{"formula": "Zr3SiC", "sg": "Cmcm", "case": "(001) surface", "xc": "RPA, on RPBE's structures", "RPA adsorption energy of CO [eV]": -2.34}
{"formula": "InRuO4", "sg": "P21/c", "xc": "r2SCAN+rVV10", "net spin moment [Bohr magnetons per atom]": 0.00}